DFT results

We ran DFT (r2SCAN) on self-diffusion in bulk Mo (remark: this method missed its lab check) and found that its Qd, including any defect formation is 4.41 eV.

We ran DFT-PBEsol on Cd diffusion along the Σ5 (310)[001] symmetric tilt grain boundary in fcc Cu (remark: the same calculation in r2SCAN missed its lab check) and found that its Q along [1-30] (formation + migration) is 1.73 eV.

When Ru self-diffusion in bulk hcp Ru is calculated with RPBE (remark: the same calculation in r2SCAN missed its lab check), the Qd, including any defect formation is 4.91 eV.

When Ag diffusion in bulk fcc Au is calculated with DFT-PBEsol (remark: the same calculation in r2SCAN missed its lab check), the Qd, including any defect formation is 1.30 eV.

We ran DFT-PBEsol on volume diffusion of H in fcc Al (remark: the same calculation in r2SCAN missed its lab check) and found that its Qd, including any defect formation is 0.17 eV.

We ran RPBE on W self-diffusion along the Σ5 (310)[001] symmetric tilt grain boundary in bcc W (remark: the same calculation in r2SCAN missed its lab check) and found that its Q along [001] (formation + migration) is 3.10 eV, its Q along [1-30] (formation + migration) is 3.70 eV and its minimum activation energy over directions, referenced to bulk diffusion is -1.78 eV.

When N diffusion along the Σ3 (111)[1-10] symmetric tilt grain boundary in fcc Rh is calculated with DFT (r2SCAN) (remark: this method missed its lab check), the Q along [1-10] (formation + migration) is 1.07 eV, the Q along [11-2] (formation + migration) is 1.07 eV, the minimum activation energy over directions, referenced to bulk diffusion is -0.17 eV and the lowest grain-boundary diffusion activation energy relative to bulk, including the segregation energy is -0.17 eV.